First-principles data

According to r2SCAN, Y6Bi2SbO6 (space group Fmmm) has a mean interatomic distance between antimony and its 20 nearest neighbouring atoms of 3.739 Å.